Simulation summary

a-InZnO (In:Zn = 1:2), Zn atom (bonded to 4 O at 1.89 to 2.04 Å), non-defective cell, melt-quench realization 1
functional: LAK on r2SCAN geometries
remark: such values missed their lab check; a learned potential made the glass
quadrupole coupling C_Q of ⁶⁷Zn: -18.4 MHz